Calculated properties

[r²SCAN on HSE06 geometries] cubic boron nitride (BN) (space group F-43m), defect pair of C incorporated on the B sublattice and S incorporated on the N sublattice (CB–SN), q = +1, S = 1/2, approximately C_3v symmetry: spin population summed over all B atoms = 0.20 electrons, spin population summed over all C atoms = 0.49 electrons, spin population summed over all N atoms = 0.12 electrons, spin population summed over all S atoms = 0.19 electrons
[HSE06] 3C-silicon carbide (space group F-43m), defect pair of B incorporated on the Si sublattice and C on the Si site (BSi–CSi), polytype 3C, defect charge 0, total spin 1/2, point group close to Cs: spin population summed over all B atoms = 0.03 electrons, spin population summed over all C atoms = 0.92 electrons, spin population summed over all Si atoms = 0.06 electrons